DFT results

SiO2/Si(110), Si atom (bonded to 1 H at 1.47 Å, 2 O at 1.62 to 1.63 Å and 1 Si at 2.34 Å; 1.4 Å into the amorphous SiO2 from the interface) in a stack by DFT-HSE06 (remark: one small model of the interface) -> q_Si (IAO, ground state) 1.20 e
SiO2 on the polar faces of 4H-SiC, Si atom (bonded to 1 O at 1.61 Å, 2 C at 1.86 to 1.88 Å and 1 Si at 2.17 Å; bonded to the added Si; 0.6 Å into the 4H-SiC from the interface at the Si face (0001) of 4H-SiC) at Si on C's site (charge 0; 1.1 Å into the 4H-SiC from the interface at the Si face (0001) of 4H-SiC) in a stack by DFT-HSE06 (remark: one small model of the interface) -> q_Si (IAO, ground state) 1.09 e